With r2SCAN meta-GGA, we obtain for LaPtSn2 (P21/m) a density of states within about 0.2 eV of the Fermi level of 0.337 states/eV per atom.
With r2SCAN meta-GGA, we obtain for Ni2CoAgIn2 (Amm2) (remark: doubtful) a density of states within about 0.2 eV of the Fermi level of 0.759 states/eV per atom and a spin polarisation near the Fermi level of -46.89 %.
Calculations on Cu4IrPt5 (P4/mmm) with DFT (PBEsol) yield a density of states within about 0.2 eV of the Fermi level of 1.050 states/eV per atom, a shear modulus (Hill average) of 82.12 GPa, a Young's modulus (Hill average) of 221.4 GPa, an elastic constant C11 of 382.8 GPa, an elastic constant C12 of 170.2 GPa and an elastic constant C13 of 207.2 GPa.
With DFT-LDA, we obtain for Cu6Pb (R-3m) a density of states within about 0.2 eV of the Fermi level of 0.284 states/eV per atom.
Calculations on Sc2SbO2 (I4/mmm) with DFT (PBEsol) yield a density of states within about 0.2 eV of the Fermi level of 0.119 states/eV per atom.
With AM05, we obtain for MgO3Ta (Cmcm) a density of states within about 0.2 eV of the Fermi level of 0.139 states/eV per atom.
With HSE06 hybrid DFT, we obtain for CoMo5Pd3Pt (Pmm2) a density of states within about 0.2 eV of the Fermi level of 0.556 states/eV per atom, a spin polarisation near the Fermi level of 5.88 % and a largest spin moment on one atom of 1.974 μB.
With TASK, we obtain for TiVCr2N4 (Pmmm) (at 6 GPa) a density of states within about 0.2 eV of the Fermi level of 0.459 states/eV per atom, a spin polarisation near the Fermi level of 58.59 % and a largest spin moment on one atom of 3.083 μB.
With HSE03, we obtain for Cu4Lu (I4/m) a density of states within about 0.2 eV of the Fermi level of 0.288 states/eV per atom.
Calculations on Ag3Y4Zn (P4/mmm) (-1% biaxial strain in the (001) plane) with r2SCAN meta-GGA yield a density of states within about 0.2 eV of the Fermi level of 0.644 states/eV per atom, an energy relative to the unstrained cell of 1.257 meV/atom and a mean in-plane stress, positive in tension of -0.921 GPa.
With r2SCAN meta-GGA, we obtain for Ge2PdPt (Pmn21) (+0.75% biaxial strain in the (001) plane) a density of states within about 0.2 eV of the Fermi level of 0.244 states/eV per atom, an energy relative to the unstrained cell of 1.190 meV/atom and a mean in-plane stress, positive in tension of 1.577 GPa.
With rev-vdW-DF2, we obtain for rhombohedral Bi (-2% biaxial strain in the (10-10) plane) a density of states within about 0.2 eV of the Fermi level of 0.108 states/eV per atom.
With r2SCAN meta-GGA, we obtain for Pd2AgSn6 (C2/m) a density of states within about 0.2 eV of the Fermi level of 0.365 states/eV per atom.
With r2SCAN+SOC, we obtain for CuIrSc2 (Fm-3m) a density of states within about 0.2 eV of the Fermi level of 0.516 states/eV per atom and a mean Fermi velocity of 4.721 10⁵ m/s.
With r2SCAN+D3(BJ), we obtain for TiBrI2 (Ama2) a density of states within about 0.2 eV of the Fermi level of 0.586 states/eV per atom, a spin polarisation near the Fermi level of 99.80 % and a largest spin moment on one atom of 0.927 μB.
Calculations on Cr2N (P42/mnm) with HSE06 hybrid DFT yield a density of states within about 0.2 eV of the Fermi level of 0.662 states/eV per atom.
With OFR2, we obtain for Al2CuPtTi2 (P-6m2) (-1.6% uniaxial strain along [1-100]) a density of states within about 0.2 eV of the Fermi level of 0.875 states/eV per atom.
Calculations on As2NbPb2Ti (P4mm) with rev-vdW-DF2 yield a density of states within about 0.2 eV of the Fermi level of 0.466 states/eV per atom.
With r2SCAN meta-GGA, we obtain for As2SiZr6 (P-62m) a density of states within about 0.2 eV of the Fermi level of 0.305 states/eV per atom, a shear modulus (Hill average) of 75.83 GPa, a Young's modulus (Hill average) of 191.3 GPa, an elastic constant C11 of 235.4 GPa, an elastic constant C12 of 97.29 GPa and an elastic constant C13 of 80.36 GPa.
With HSE12s, we obtain for CoPd2 (C2/m) (spins ferromagnetic) a density of states within about 0.2 eV of the Fermi level of 0.261 states/eV per atom, a spin polarisation near the Fermi level of -21.01 % and a largest spin moment on one atom of 2.626 μB.
Calculations on ScAuCd (P4/mmm) with DFT (PBEsol) yield a density of states within about 0.2 eV of the Fermi level of 0.495 states/eV per atom.
Calculations on TaNbPd (P4/nmm) with WC yield a density of states within about 0.2 eV of the Fermi level of 0.779 states/eV per atom.
Calculations on PdPtSeTe3 (P3m1) with r2SCAN meta-GGA yield a density of states within about 0.2 eV of the Fermi level of 0.443 states/eV per atom, a shear modulus (Hill average) of 25.09 GPa, a Young's modulus (Hill average) of 64.23 GPa, an elastic constant C11 of 138.7 GPa, an elastic constant C12 of 48.70 GPa and an elastic constant C13 of 28.40 GPa.
With r2SCAN meta-GGA, we obtain for AgMoPd4 (Pmmm) (+1.2% biaxial strain in the (010) plane) a density of states within about 0.2 eV of the Fermi level of 0.550 states/eV per atom, an energy relative to the unstrained cell of 2.876 meV/atom and a mean in-plane stress, positive in tension of 2.432 GPa.